Calculated properties

| compound | space group | functional | remark | E_mix (ref. RuSe2 and IrSe2, both Pa-3) [meV atom⁻¹] |
|---|---|---|---|---|
| IrRuSe4 | P21/c | LDA | doubtful: it includes the strain energy of another functional's geometry | -4.604 |